A neutral Ti-on-Ni antisite in TiCo2Ni (P4/mmm) (32-atom cell) was studied in r²SCAN+rVV10 (remark: doubtful), where its average DOS within approximately ±0.4 eV of the Fermi level equals 0.685 states/eV per atom, its spin polarization ratio near the Fermi energy equals -51.37 %, its total spin magnetic moment of the cell equals 13.2 μB and its largest atomic spin magnetic moment equals 1.276 μB. Within r2SCAN, a platinum atom occupying a cobalt lattice site (next to 4 Co, 4 Ru and 4 Ta) in Ta2Ru3Co3 (P4mm) (1 out of 12) is found to have an average DOS within approximately ±0.4 eV of the Fermi level of 0.974 states/eV per atom. Within vdW-DF3-opt1, a thallium atom occupying an aluminum lattice site in Zr2AgAl (P4/mmm) (1 out of 8) is found to have an average DOS within approximately ±0.4 eV of the Fermi level of 0.777 states/eV per atom. Ti2Nb5Mo (I4/mmm) was studied in r2SCAN, where its average DOS within approximately ±0.4 eV of the Fermi level equals 1.389 states/eV per atom. A germanium atom occupying an arsenic lattice site (5-fold site) in Ba2Ag4SbAs3 (C222) (1 out of 9) was studied in N12, where its average DOS within approximately ±0.4 eV of the Fermi level equals 0.341 states/eV per atom. Within r2SCAN, neutral interstitial oxygen in LaPd2O4 (I41/a) (periodic cell with 28 atoms) is found to have an average DOS within approximately ±0.4 eV of the Fermi level of 0.510 states/eV per atom. Au substituting for Ni (site 2 of 3) in CoNi3Cu2Al6 (P4mm) (16.7% Au) was studied in r2SCAN, where its average DOS within approximately ±0.4 eV of the Fermi level equals 0.297 states/eV per atom, its spin polarization ratio near the Fermi energy equals 1.47 %, its total spin magnetic moment of the cell equals 1.373 μB and its largest atomic spin magnetic moment equals 0.760 μB. A niobium atom occupying a palladium lattice site in TiPdGe (P-62m) (11.1% Nb substitution) was studied in TASK, where its average DOS within approximately ±0.4 eV of the Fermi level equals 0.511 states/eV per atom. Within PBEsol, Sn2Sb3O10 (C2/m) (remark: doubtful: the average over energy may be far from the value at the Fermi level itself, and can even change the other way) is found to have an average DOS within approximately ±0.4 eV of the Fermi level of 0.193 states/eV per atom. Within PBEsol, neutral antisite iron on the chromium sublattice (site 2 of 2) in MgFeCr4O8 (Imm2) (periodic cell with 28 atoms) is found to have an average DOS within approximately ±0.4 eV of the Fermi level of 0.336 states/eV per atom, a spin polarization ratio near the Fermi energy of -28.97 %, a total spin magnetic moment of the cell of 7.082 μB and a largest atomic spin magnetic moment of 3.428 μB. Within PBEsol, a neutral Ti-on-Sc antisite in ScTi2Ir9 (P4/mmm) (48-atom cell) is found to have an average DOS within approximately ±0.4 eV of the Fermi level of 0.813 states/eV per atom. Within r²SCAN+rVV10, a neutral vacant tin site (site 3 of 5) in ScZr4Ni5Sn5 (R3m) (periodic cell with 45 atoms) (remark: doubtful: the average over energy may be far from the value at the Fermi level itself, and can even change the other way) is found to have an average DOS within approximately ±0.4 eV of the Fermi level of 0.401 states/eV per atom. Within HSE06, ZrNbFe2P2 (Pmn21) is found to have an average DOS within approximately ±0.4 eV of the Fermi level of 0.400 states/eV per atom. Within LAK, MoCr4Pt (F-43m) is found to have an average DOS within approximately ±0.4 eV of the Fermi level of 0.893 states/eV per atom. ZrMo3S6Te2 (P3m1) was studied in vdW-DF-cx, where its average DOS within approximately ±0.4 eV of the Fermi level equals 0.222 states/eV per atom. Within r²SCAN+SOC, a neutral H interstitial in Ge7Si4C (Cm) (36-atom cell) is found to have an average DOS within approximately ±0.4 eV of the Fermi level of 0.098 states/eV per atom. Neutral antisite hafnium on the barium sublattice in Ba2LaHfO6 (C2/m) (periodic cell with 30 atoms) was studied in r2SCAN, where its average DOS within approximately ±0.4 eV of the Fermi level equals 0.635 states/eV per atom. Within HSE06, a tin atom occupying a phosphorus lattice site (4-fold site) in WP2 (Cmc21) (1 out of 24) is found to have an average DOS within approximately ±0.4 eV of the Fermi level of 0.165 states/eV per atom. ZrTi2N3 (P-62c) was studied in MS0, where its average DOS within approximately ±0.4 eV of the Fermi level equals 0.334 states/eV per atom, its spin polarization ratio near the Fermi energy equals -13.46 %, its largest atomic spin magnetic moment equals 0.707 μB and its alloy formation enthalpy from the P-62m parent compounds TiN and ZrN equals 16.51 meV atom⁻¹. An antimony atom occupying a selenium lattice site (5-fold site) in In4Se3S2 (C2/m) (11.1% Sb substitution) was studied in PBEsol, where its average DOS within approximately ±0.4 eV of the Fermi level equals 0.230 states/eV per atom. Within r2SCAN, neutral interstitial tantalum in Ba3TaSn2O9 (P4/mmm) (periodic cell with 30 atoms) is found to have an average DOS within approximately ±0.4 eV of the Fermi level of 0.070 states/eV per atom. Sr3Pt (P312) was studied in r²SCAN+SOC, where its average DOS within approximately ±0.4 eV of the Fermi level equals 0.608 states/eV per atom. Within HSE06, an iodine atom occupying a sulfur lattice site in V2CS (R-3m) (1 out of 7) is found to have an average DOS within approximately ±0.4 eV of the Fermi level of 0.384 states/eV per atom. Within PBEsol, BaPtIn3 (P4/nmm) is found to have an average DOS within approximately ±0.4 eV of the Fermi level of 0.505 states/eV per atom. ScMnSi (Pnma) was studied in HSE06, where its average DOS within approximately ±0.4 eV of the Fermi level equals 0.402 states/eV per atom, its spin polarization ratio near the Fermi energy equals -56.83 % and its largest atomic spin magnetic moment equals 4.104 μB. Within r2SCAN, Ag3Zn4Al4 (P-1) is found to have an average DOS within approximately ±0.4 eV of the Fermi level of 0.287 states/eV per atom. Within r2SCAN, a fluorine atom occupying an oxygen lattice site (4-fold site) in La3Ni2O6 (I4/mmm) (1 out of 18) is found to have an average DOS within approximately ±0.4 eV of the Fermi level of 0.153 states/eV per atom, a spin polarization ratio near the Fermi energy of -24.99 %, a total spin magnetic moment of the cell of 4 μB and a largest atomic spin magnetic moment of 0.719 μB. Within r²SCAN+SOC, neutral antisite scandium on the palladium sublattice (4-fold site) in Sc2HfPd3Ge3 (Amm2) (periodic cell with 36 atoms) is found to have an average DOS within approximately ±0.4 eV of the Fermi level of 0.481 states/eV per atom. A zinc atom occupying an indium lattice site (next to 5 Ca, 3 In, 3 Pt and 1 Sn) in Ca2Pt2In3Sn (Cm) (8.33% Zn substitution) was studied in PBEsol, where its average DOS within approximately ±0.4 eV of the Fermi level equals 0.380 states/eV per atom. Within PBEsol+SOC, Co substituting for Pt in HfPtNi4 (F-43m) (1 in 4) (remark: doubtful: the run may have ended in a false, metastable or unconverged electronic or spin state) is found to have an average DOS within approximately ±0.4 eV of the Fermi level of 1.274 states/eV per atom, a total spin magnetic moment of the cell of 0.001 μB and a largest atomic spin magnetic moment of 0.004 μB. S substituting for C in Ti3AlC2 (P63/mmc) (1 in 16) was studied in LDA, where its average DOS within approximately ±0.4 eV of the Fermi level equals 0.356 states/eV per atom. Within HSE03, a lutetium atom occupying an yttrium lattice site in Y2Pt9Sb (P4/mmm) (1 out of 4) is found to have an average DOS within approximately ±0.4 eV of the Fermi level of 0.408 states/eV per atom.